Simulation summary

[DFT-PBEsol] LiVPt2 (P4/mmm): elastic constant C13 = 88.75 GPa, elastic constant C44 = 107.0 GPa, transverse speed of sound in a polycrystal = 2.486 km/s, elastic Debye temperature = 345.7 K
[r2SCAN+rVV10+SOC] TiAu4 (I4/m), +1% biaxial strain in the (001) plane: energy relative to the unstrained cell = 0.980 meV/atom, mean in-plane stress, positive in tension = 1.043 GPa
[PET-OMat-S (machine-learned potential)] orthorhombic Cd2ZnSSe2 (Cmc2_1), uniaxial strain ∥ [100]: -2.4%: energy relative to the unstrained cell = 2.620 meV/atom, uniaxial stress, positive in tension = -1.326 GPa
[DFT-PBEsol] Ta4V5 (I4/mmm): bulk modulus = 199 GPa